DD-r2SCAN predicts that the fluorine-fluorine pair (F_O–F_O) in theta-aluminum(III) oxide (lowest-energy configuration for each charge state) (remark: the supercell may bias an open shell's anisotropy; not checked against measurements) has a slope of the formation energy with tensile biaxial strain in the (001) plane (charge -1, Fermi level at the valence band top) of -45 meV/% and a slope of the formation energy with tensile strain under uniaxial stress along [100] (charge -1, Fermi level at the valence band top) of -28 meV/%.

r²SCAN predicts that a normal Al-O bond in the near-interface region of Al2O3 on As-terminated In0.5Ga0.5As(001) (1.0 Å into the amorphous Al2O3 from interface 1, the upper As-terminated (001) face of In0.5Ga0.5As against Al2O3, total charge 0, reaction: Al-O + HCl → Al-Cl + H-O) (remark: one path at one site in one model; the bonds that change differ from those named; an end point may not be fully relaxed; the path dips below its start; not checked against measurements) has a reaction energy (final less initial state) of -0.70 eV.

RPBE gives an individual Fe atom on the (0001) surface of Ru (remark: the same calculation in r2SCAN+rVV10 missed its lab check on metal adatoms) an adsorption energy from the free atom (negative if bound) of -3.743 eV.

PBEsol on HSE06 geometries gives a gold substitutional (Au_Ge) in diamond-cubic germanium (Fd-3m) (at the measured lattice, charge -2, spin 1/2, about Cs symmetry, nucleus: Ge with 3 Ge at 2.43 to 2.46 Å and 1 Au at 2.45 Å, with the most spin) (remark: not a gapped ground state in this method; sensitive to the k-mesh; rough, as it's sensitive to the k-mesh; the isotropic part lacks core polarization) an isotropic ⁷³Ge hyperfine coupling a of -56.8 MHz and an axial ⁷³Ge hyperfine coupling b (A∥ = a + 2b) of -5.38 MHz.

LAK on r2SCAN geometries gives an O atom (bonded to 2 In and 1 Zn; to 3 In and 1 Zn without the defect; 3.00 Å from the defect) at an O vacancy with one H 2.8 Å away (charge -1; as H on metal; the missing O was bonded to 3 In; the metals nearest to the vacant site are In at 1.9 Å, In at 2.0 Å, In at 2.5 Å, In at 3.1 Å and In at 3.2 Å) in amorphous indium gallium zinc oxide with an atomic ratio of In:Ga:Zn = 4:2:3 (remark: such values missed their lab check; a learned potential made the glass; metals trap two of the electrons, and in HSE06 such forms are almost never as stable as charge +1; the sign means little, as η is near 1) a quadrupole coupling C_Q of ¹⁷O of 2.91 MHz.

HSE06 on r2SCAN geometries gives an O atom (bonded to 2 Ga and 1 Zn at 1.81 to 2.09 Å) in amorphous gallium zinc oxide with an atomic Ga:Zn ratio of 5:1 (defect-free, melt-quenched sample 8) (remark: such values missed their lab check; a learned potential made the glass) a quadrupole coupling C_Q of ¹⁷O of 5.42 MHz.

r2SCAN on HSE06 geometries predicts that the tungsten-silicon pair (W_Hf–Si_Hf) in hafnium zirconate (Pc) (polar orthorhombic phase, Hf and Zr in alternate (001) planes, charge +1, spin 1/2, about C1 symmetry, nucleus: Zr with 7 O at 2.05 to 2.26 Å, 3.38 Å from the atom with the most spin) (remark: hardly checked against measurements for such a metal; the isotropic part is numerically unsure by about 3 MHz; the isotropic part lacks core polarization; in a test radical the isotropic part was over 25% off the all-electron value) has an isotropic ⁹¹Zr hyperfine coupling a of -17.2 MHz.

G0W0@ωB97X-D3(BJ)//ωB97X-D3(BJ) gives gaseous Cr(acac)3 (name: tris(acetylacetonato)chromium) (remark: not checked against measurements) a binding energy of occupied level 25 (counted from the highest, with levels of like energy grouped) of 15.9 eV, a binding energy of occupied level 26 (counted from the highest, with levels of like energy grouped) of 16.2 eV, a binding energy of occupied level 27 (counted from the highest, with levels of like energy grouped) of 17.1 eV, a binding energy of occupied level 28 (counted from the highest, with levels of like energy grouped) of 17.9 eV, a binding energy of occupied level 29 (counted from the highest, with levels of like energy grouped) of 19.0 eV and a binding energy of occupied level 30 (counted from the highest, with levels of like energy grouped) of 22.4 eV.